Computed values

HfTi$_{5}$N$_{6}$ (hafnium titanium nitride) [P$\bar{6}$m2, hexagonal]
functional: r2SCAN
density of electronic states g(E) within roughly 0.4 eV on either side of the Fermi level: 0.357 states/eV per atom